{"formula": "monoclinic SnSi₆CGe₆", "sg": "Cm", "xc": "SCAN", "remark": "doubtful: it includes the strain energy of another functional's geometry", "formation energy [eV per atom]": 0.17}
{"formula": "trigonal Co₈RuIr", "sg": "P3m1", "xc": "DFT-r2SCAN", "remark": "doubtful: it includes the strain energy of another functional's geometry", "formation energy [eV per atom]": 0.09}
{"formula": "trigonal Ba₆IrO", "sg": "P3̄1m", "xc": "DFT-PBEsol", "formation energy [eV per atom]": -0.66}
{"formula": "Ag2TcF6", "sg": "P-3m1", "xc": "WC", "formation energy [eV per atom]": -1.54}
{"formula": "monoclinic SnTiTe₄", "sg": "P2/m", "xc": "r2SCAN+rVV10", "formation energy [eV per atom]": -0.46}
{"formula": "tetragonal LiSr₂AuO₄", "sg": "P4/mmm", "xc": "DFT-PBEsol", "formation energy [eV per atom]": -1.97}
{"formula": "monoclinic Mo₇Ni₃", "sg": "C2/m", "xc": "DFT-HSE06", "remark": "doubtful: it includes the strain energy of another functional's geometry", "formation energy [eV per atom]": 0.23}
{"formula": "trigonal Pd₅Ni₂Si₂Ge₂", "sg": "P3m1", "xc": "revTPSS", "remark": "doubtful: it includes the strain energy of another functional's geometry", "formation energy [eV per atom]": -0.40}
{"formula": "tetragonal W₃S₂", "sg": "I4/mmm", "xc": "DFT-HSE06", "remark": "doubtful: it includes the strain energy of another functional's geometry", "formation energy [eV per atom]": 0.04}
{"formula": "monoclinic C₄H₈N₁₂O₆", "sg": "P2₁/c", "xc": "rVV10", "formation energy [eV per atom]": -0.12}
{"formula": "A15 Ti₃Ir", "xc": "RPA@PBEsol", "remark": "doubtful: it includes the strain energy of another functional's geometry", "formation energy [eV per atom]": -0.54}
{"formula": "orthorhombic Mn₃Al₃SiGe₂", "sg": "Aem2", "xc": "DFT-HSE06", "formation energy [eV per atom]": 0.25}